Simulation summary

r²SCAN and r²SCAN+rVV10 gives AgCdAlTe3 (Cm) (remark: signs depend on the cell's orientation) an ionic part of the EO coefficient r11 of -0.54 pm/V, an ionic part of the EO coefficient r33 of 0.55 pm/V, an ionic part of the EO coefficient r31 of 0.77 pm/V, an ionic part of the EO coefficient r53 of 0.60 pm/V, an ionic part of the EO coefficient r21 of 0.35 pm/V and an ionic part of the EO coefficient r62 of 0.11 pm/V.

r2SCAN meta-GGA predicts that RhSi2O(PO4)3 (P321) (remark: signs depend on the cell's orientation) has an ionic part of the EO coefficient r11 of 0.07 pm/V and an ionic part of the EO coefficient r41 of -0.02 pm/V.

r2SCAN meta-GGA gives Pr(HCO2)3 (R3m) (remark: signs depend on the cell's orientation) an ionic part of the EO coefficient r22 of -1.59 pm/V, an ionic part of the EO coefficient r51 of -1.90 pm/V, an ionic part of the EO coefficient r33 of 0.82 pm/V and an ionic part of the EO coefficient r13 of -0.75 pm/V.

r2SCAN meta-GGA gives wurtzite LiCl (remark: signs depend on the cell's orientation) an ionic part of the EO coefficient r33 of 1.32 pm/V, an ionic part of the EO coefficient r13 of -0.50 pm/V and an ionic part of the EO coefficient r51 of -0.41 pm/V.

r2SCAN meta-GGA gives Na5Nd4Si4O16F (I-4) (remark: signs depend on the cell's orientation) an ionic part of the EO coefficient r63 of 0.34 pm/V, an ionic part of the EO coefficient r41 of 0.20 pm/V, an ionic part of the EO coefficient r13 of -0.03 pm/V and an ionic part of the EO coefficient r51 of -0.06 pm/V.

r2SCAN meta-GGA gives Ag2SiO3 (P2_12_12_1) (remark: signs depend on the cell's orientation) an ionic part of the EO coefficient r52 of 0.37 pm/V, an ionic part of the EO coefficient r41 of 0.17 pm/V and an ionic part of the EO coefficient r63 of 0.04 pm/V.

r2SCAN meta-GGA gives Zr2Ni2AlSb (I-42d) (remark: signs depend on the cell's orientation) an ionic part of the EO coefficient r41 of 0.21 pm/V and an ionic part of the EO coefficient r63 of 0.35 pm/V.

r²SCAN and r²SCAN+rVV10 predicts that 3R-MoS2 (remark: signs depend on the cell's orientation) has an ionic part of the EO coefficient r33 of 0.07 pm/V, an ionic part of the EO coefficient r22 of 0.10 pm/V, an ionic part of the EO coefficient r51 of 0.00 pm/V and an ionic part of the EO coefficient r13 of 0.00 pm/V.

r2SCAN meta-GGA predicts that LaScGe2O7 (C2) (remark: signs depend on the cell's orientation) has an ionic part of the EO coefficient r32 of -1.32 pm/V, an ionic part of the EO coefficient r43 of -1.02 pm/V, an ionic part of the EO coefficient r61 of 0.52 pm/V, an ionic part of the EO coefficient r52 of 0.50 pm/V, an ionic part of the EO coefficient r12 of -0.85 pm/V and an ionic part of the EO coefficient r41 of 0.39 pm/V.

r2SCAN meta-GGA predicts that ScGaMoO6 (P4_2nm) (remark: signs depend on the cell's orientation) has an ionic part of the EO coefficient r33 of 8.08 pm/V, an ionic part of the EO coefficient r13 of 1.11 pm/V and an ionic part of the EO coefficient r51 of -0.64 pm/V.

r²SCAN and r²SCAN+rVV10 gives BaAu2GeSe2S2 (C2) (remark: signs depend on the cell's orientation) an ionic part of the EO coefficient r61 of -2.18 pm/V, an ionic part of the EO coefficient r43 of 2.63 pm/V, an ionic part of the EO coefficient r12 of -1.85 pm/V, an ionic part of the EO coefficient r63 of 2.42 pm/V, an ionic part of the EO coefficient r32 of 0.44 pm/V and an ionic part of the EO coefficient r52 of 0.53 pm/V.

r²SCAN and r²SCAN+rVV10 gives BaSrAuBi (F-43m) (remark: signs depend on the cell's orientation) an ionic part of the EO coefficient r41 of 0.58 pm/V.

r2SCAN meta-GGA gives VIrSn (F-43m) (remark: signs depend on the cell's orientation) an ionic part of the EO coefficient r41 of -0.76 pm/V.

r2SCAN meta-GGA predicts that Ga4SnS7 (Pc) (remark: signs depend on the cell's orientation) has an ionic part of the EO coefficient r33 of -9.72 pm/V, an ionic part of the EO coefficient r23 of 1.81 pm/V, an ionic part of the EO coefficient r31 of -2.30 pm/V, an ionic part of the EO coefficient r51 of 1.81 pm/V, an ionic part of the EO coefficient r11 of 1.65 pm/V and an ionic part of the EO coefficient r13 of 0.72 pm/V.

r2SCAN meta-GGA gives Na4SnO3 (Cc) (remark: signs depend on the cell's orientation) an ionic part of the EO coefficient r51 of -0.12 pm/V, an ionic part of the EO coefficient r13 of -0.25 pm/V, an ionic part of the EO coefficient r31 of 0.08 pm/V, an ionic part of the EO coefficient r53 of 0.27 pm/V, an ionic part of the EO coefficient r11 of 0.40 pm/V and an ionic part of the EO coefficient r23 of -0.07 pm/V.

r²SCAN and r²SCAN+rVV10 gives ordered MgSnAs0.5P1.5 (C2) (remark: signs depend on the cell's orientation) an ionic part of the EO coefficient r32 of 0.32 pm/V, an ionic part of the EO coefficient r43 of 0.44 pm/V, an ionic part of the EO coefficient r12 of -0.53 pm/V, an ionic part of the EO coefficient r61 of -0.62 pm/V, an ionic part of the EO coefficient r41 of 0.33 pm/V and an ionic part of the EO coefficient r52 of 0.28 pm/V.

r2SCAN meta-GGA gives MgInGaF6 (P312) (remark: signs depend on the cell's orientation) an ionic part of the EO coefficient r22 of -1.46 pm/V and an ionic part of the EO coefficient r41 of 0.98 pm/V.

r2SCAN meta-GGA gives CaInGaF6 (P312) (remark: signs depend on the cell's orientation) an ionic part of the EO coefficient r41 of 1.51 pm/V and an ionic part of the EO coefficient r22 of -1.22 pm/V.

r2SCAN meta-GGA predicts that sulvanite-type Cu3VSe4 (remark: signs depend on the cell's orientation) has an ionic part of the EO coefficient r41 of -0.24 pm/V.

r2SCAN meta-GGA predicts that SrWN3 (P1) (remark: signs depend on the cell's orientation) has an ionic part of the EO coefficient r11 of -9.87 pm/V, an ionic part of the EO coefficient r33 of 6.45 pm/V, an ionic part of the EO coefficient r13 of 2.94 pm/V, an ionic part of the EO coefficient r51 of 1.92 pm/V, an ionic part of the EO coefficient r32 of 2.57 pm/V and an ionic part of the EO coefficient r53 of 0.22 pm/V.

r2SCAN meta-GGA predicts that AlNbO4 (Pnc2) (remark: signs depend on the cell's orientation) has an ionic part of the EO coefficient r33 of 4.60 pm/V, an ionic part of the EO coefficient r51 of 3.07 pm/V, an ionic part of the EO coefficient r42 of 2.17 pm/V, an ionic part of the EO coefficient r13 of 1.48 pm/V and an ionic part of the EO coefficient r23 of 1.61 pm/V.

r2SCAN meta-GGA predicts that shortite Na2Ca2(CO3)3 (remark: signs depend on the cell's orientation) has an ionic part of the EO coefficient r33 of 2.13 pm/V, an ionic part of the EO coefficient r13 of -0.55 pm/V, an ionic part of the EO coefficient r51 of -0.46 pm/V, an ionic part of the EO coefficient r42 of 0.00 pm/V and an ionic part of the EO coefficient r23 of 0.05 pm/V.

r2SCAN meta-GGA predicts that MgCd2O3 (Cc) (remark: signs depend on the cell's orientation) has an ionic part of the EO coefficient r33 of -0.65 pm/V, an ionic part of the EO coefficient r62 of 0.12 pm/V, an ionic part of the EO coefficient r21 of 0.00 pm/V, an ionic part of the EO coefficient r11 of -0.30 pm/V, an ionic part of the EO coefficient r51 of 0.01 pm/V and an ionic part of the EO coefficient r13 of 0.03 pm/V.

r2SCAN meta-GGA gives LiSr3Be3(BO3)3F4 (R3m) (remark: signs depend on the cell's orientation) an ionic part of the EO coefficient r33 of -0.57 pm/V, an ionic part of the EO coefficient r22 of -0.18 pm/V, an ionic part of the EO coefficient r13 of -0.12 pm/V and an ionic part of the EO coefficient r51 of -0.10 pm/V.

r²SCAN and r²SCAN+rVV10 predicts that Sr4OBr6 (P6_3mc) (remark: signs depend on the cell's orientation) has an ionic part of the EO coefficient r51 of -0.48 pm/V, an ionic part of the EO coefficient r13 of -0.17 pm/V and an ionic part of the EO coefficient r33 of -0.21 pm/V.

r2SCAN meta-GGA predicts that InAsO3 (R3m) (remark: signs depend on the cell's orientation) has an ionic part of the EO coefficient r33 of -0.72 pm/V, an ionic part of the EO coefficient r22 of -0.91 pm/V, an ionic part of the EO coefficient r51 of -0.13 pm/V and an ionic part of the EO coefficient r13 of -0.17 pm/V.

r2SCAN meta-GGA gives Ba3SrSi8O8N8 (P1) (remark: signs depend on the cell's orientation) an ionic part of the EO coefficient r53 of -0.46 pm/V, an ionic part of the EO coefficient r31 of -0.34 pm/V, an ionic part of the EO coefficient r61 of -0.40 pm/V, an ionic part of the EO coefficient r21 of -0.14 pm/V, an ionic part of the EO coefficient r51 of -0.23 pm/V and an ionic part of the EO coefficient r62 of 0.03 pm/V.

r2SCAN meta-GGA predicts that AgCd2GaS4 (I-42m) (remark: signs depend on the cell's orientation) has an ionic part of the EO coefficient r41 of 1.48 pm/V and an ionic part of the EO coefficient r63 of 1.40 pm/V.

r2SCAN meta-GGA gives La3(TeO6)(BO3) (P63) (remark: signs depend on the cell's orientation) an ionic part of the EO coefficient r13 of -0.54 pm/V, an ionic part of the EO coefficient r51 of -0.46 pm/V, an ionic part of the EO coefficient r41 of 0.23 pm/V and an ionic part of the EO coefficient r33 of -0.26 pm/V.

r2SCAN meta-GGA gives La3CuSnS7 (P6_3) (remark: signs depend on the cell's orientation) an ionic part of the EO coefficient r33 of 1.51 pm/V, an ionic part of the EO coefficient r13 of -1.06 pm/V, an ionic part of the EO coefficient r51 of -0.15 pm/V and an ionic part of the EO coefficient r41 of -0.19 pm/V.

r2SCAN meta-GGA gives Li2ZnGeO4 (Pc) (remark: signs depend on the cell's orientation) an ionic part of the EO coefficient r11 of -0.94 pm/V, an ionic part of the EO coefficient r31 of 0.48 pm/V, an ionic part of the EO coefficient r53 of 0.34 pm/V, an ionic part of the EO coefficient r21 of 0.44 pm/V, an ionic part of the EO coefficient r62 of 0.31 pm/V and an ionic part of the EO coefficient r13 of -0.17 pm/V.

r2SCAN meta-GGA gives CsSi(P2O7)F (P2_1) (remark: signs depend on the cell's orientation) an ionic part of the EO coefficient r22 of -1.42 pm/V, an ionic part of the EO coefficient r43 of 0.61 pm/V, an ionic part of the EO coefficient r61 of 0.54 pm/V, an ionic part of the EO coefficient r32 of 0.40 pm/V, an ionic part of the EO coefficient r12 of 0.21 pm/V and an ionic part of the EO coefficient r63 of 0.06 pm/V.